Simulation summary

rhombohedral CrO₃Rh (R-3, No. 148) by r²SCANh → computed Eg (direct) 3.03 eV, D_calc 6.70 g/cm³, ΔE vs. competing phases 26 meV/atom
trigonal BHf₂KTe₂ (P-3m1, No. 164) by r²SCAN → formation enthalpy -0.88 eV per atom
monoclinic Ag₃AuO₂₄Ru₂S₆ (C2/m, No. 12) by r²SCAN → average volume per atom 13.0 Å³/atom
PtZn3 (Pm-3m) by r²SCAN+rVV10 → D_calc 11.77 g/cm³, ΔE vs. competing phases 47 meV/atom, cohesive energy 3.19 eV per atom, electronic DOS g(EF) 0.26 per eV per atom